Computed values

A neutral Ta vacancy (site 2 of 2) in KLiTa2O6 (space group C2) (30-atom cell) was studied in WC, where its theoretical maximum gap around the Fermi energy equals 2.833 eV and its theoretical gap between the highest occupied and lowest unoccupied levels equals 0.585 eV.